With r2SCAN+rVV10, we obtain for F-43m BeS(100) on Pnnm OsSb2(101) a work of separation of 1.13 J m⁻², a shortest film–substrate distance of 2.31 angstrom and an interface dipole barrier of 0.649 eV.
Calculations on rhombohedral NaInSe2(10-14) grown on tetragonal AlGaAs2(100) [zincblende (110)] with r2SCAN+rVV10 yield a work of separation of 0.760 J m⁻², a shortest film–substrate distance of 2.50 angstrom and an interface dipole barrier of -1.32 eV.
With r2SCAN+rVV10 with HSE06 band edges, we obtain for the cubic AlP(110)/B1 LiF(100) heterojunction a VBM of AlP relative to LiF of 5.90 eV and a CBM of AlP relative to LiF of -3.68 eV.
Calculations on orthorhombic WP2(010)/trigonal ZrS2(0001) with r2SCAN+rVV10 with HSE06 band edges (remark: this method failed a lab check: a barrier's change between two metals on one substrate) yield a Schottky barrier to the conduction band of 0.244 eV and a Schottky barrier to the valence band of 1.43 eV.
With r2SCAN+rVV10 with HSE06 band edges, we obtain for the cubic Cs2TeBr6(100)/orthorhombic Bi2GeO5(100) heterojunction a VBM of Cs2TeBr6 relative to Bi2GeO5 of 0.842 eV and a CBM of Cs2TeBr6 relative to Bi2GeO5 of -0.253 eV.
Calculations on orthorhombic Na2PtO2(001) grown on cubic ZnSe(110) with r2SCAN+rVV10 yield a work of separation of 0.310 J m⁻², a shortest film–substrate distance of 3.12 angstrom and an interface dipole barrier of -0.686 eV.
With r2SCAN+rVV10 with HSE06 band edges, we obtain for Pa-3 RuS2(100) on Fd-3m Ge(100) a VBM of RuS2 relative to Ge of -1.21 eV and a CBM of RuS2 relative to Ge of -0.136 eV.
Calculations on rhombohedral LiCoO2(0001) grown on trigonal SiO2(10-11), fit 3 with r2SCAN+rVV10 yield a shortest film–substrate distance of 1.83 angstrom.